Computed values

compound, system, theory, remark, quadrupole coupling C_Q of ¹⁷O [MHz]
amorphous Ga-Zn mixed oxide with a molar Ga-to-Zn ratio of 1:5, "O atom (bonded to 2 Ga and 1 Zn; 2.96 Å from the defect) at an O vacancy holding two H (charge +2; as one H on metal and a hydroxyl; the missing O was bonded to 2 Ga and 1 Zn; nearest metals Ga at 1.7 Å, Zn at 2.0 Å, Ga at 2.9 Å, Zn at 3.0 Å and Ga at 3.3 Å)", HSE06 on r2SCAN geometries, such values missed their lab check; a learned potential made the glass, 5.17